Calculated properties

formula & symmetry & system & method & remark & result \\
\hline
Al adatom on Zr(0001) & - & - & RPBE & the same calculation in r2SCAN+rVV10 missed its lab check on metal adatoms; the program warned about an electronic state; the slab's magnetism may be an artefact & E$_{ads}$ (vs. isolated atom, negative = bound) -3.107 eV \\
Si$_{0.5}$Ge$_{0.5}$(100)-(2×1) surface, each dimer atom capped by one Cl & - & etch step Cl(g) → Cl (on the site's own Ge), with none of the surface's bonds parted, though Ge-Ge is stretched to 3.0 Å (the first reaction of Cl• near the Ge-Si dimer bond of (*Ge)2(*SiCl)GeCl), before the step the site Ge has bonds of 2.16 (to Cl), 2.44 and 2.45 (to Ge) and 2.47 Å (to Si), 1.22 nm² slab cell & rev-vdW-DF2//r²SCAN+rVV10 & not checked against measurements; a structure isn't fully relaxed; its electronic state is in doubt; one random arrangement of the alloy; without the halogen atom's spin-orbit coupling & product energy with respect to the separated reactants -1.59 eV \\
monoclinic ZrO2 & P21/c & F on O's site next to F on O's site, charge +1, spin 1/2, on the O site with 3 Zr at a mean 2.09 Å and the O site with 3 Zr at a mean 2.09 Å, about C1 symmetry, nucleus: O with 4 Zr at 2.16 to 2.26 Å, 3.91 Å from the atom with the most spin & PBEsol on HSE06 geometries & - & isotropic part of the ¹⁷O hyperfine tensor 0.08 MHz; ¹⁷O anisotropic hfi parameter (A∥ − a)/2 -2.83 MHz; quadrupolar coupling constant χ of oxygen-17 -0.51 MHz; site spin magnetisation (Voronoi-cell integration) 0.030 electrons \\
fluorinated rutile GeO$_2$(110) slab with a terminal F density of 5.6 nm⁻² and a bridging F density of 5.6 nm⁻² & - & etch step *GeF + HF(g) → *GeF-F + H (on 1 O) (HF splitting its H-F bond), computational cell spanning 1.07 nm² in the surface plane & r²SCAN+rVV10 & other bonds change too; sensitive to the slab's thickness; charges from the smooth valence density & QTAIM charge of the reacting O atom in the transition state -1.25 e; QTAIM charge of the reacting Ge atom in the transition state 2.55 e; QTAIM charge of the reacting F atom in the transition state -0.71 e; QTAIM charge of the reacting H atom in the transition state 0.72 e \\